{"compound": "β-cristobalite silicon(IV) oxide", "space_group": "I-42d", "system": "+6.75% shear strain between [100] and [001]", "experiment": "SiO2 (amorphous): electron mass 0.5 m_e (film, tunnelling effective mass, thermally grown thin oxide, Fowler-Nordheim tunnelling)", "method": "LDA", "mean electron mass [m_e]": 0.82}
{"compound": "21H-carborundum", "system": "-1% biaxial strain in the (0001) plane", "experiment": "unstrained SiC (alpha, wurtzite, P63mc): electron mass 0.6 m_e (300 K)", "method": "r2SCAN+D3(BJ)", "mean electron mass [m_e]": 0.49}